transition-state theory on r²SCAN+rVV10 gives the reaction O-Fe(C5H5)* + H2 → O-FeH* + CpH (co-reactant's ligand exchange; following O-H* + FeCp2 → O-Fe(C5H5)* + CpH; the grafted Fe is bonded to one O and one OH of the surface) on α-cristobalite SiO2(101) with single silanols (one OH per surface Si) at 4.9 per nm² (1.63 nm² cell) (remark: this method missed its lab check on barriers; the products lie above the transition state) a log10 of the rate in s⁻¹ per unoccupied site for gas-phase reactant at 1 Torr crossing the barrier at 100 °C of -10.2, a log10 of the rate in s⁻¹ per unoccupied site for gas-phase reactant at 1 Torr crossing the barrier at 200 °C of -7.3, a log10 of the rate in s⁻¹ per unoccupied site for gas-phase reactant at 1 Torr crossing the barrier at 300 °C of -5.4 and a log10 of the rate in s⁻¹ per unoccupied site for gas-phase reactant at 1 Torr crossing the barrier at 400 °C of -4.0.